Calculations on Zn₂Al₂Au₂Sc₃ [Cm] with HISS+SOC (remark: doubtful: it includes the strain energy of another functional's geometry) yield a formation energy referenced to the C2/m phases of Sc₃Au₂Zn₄ and Sc₃Au₂Al₄ of -13.91 meV/atom.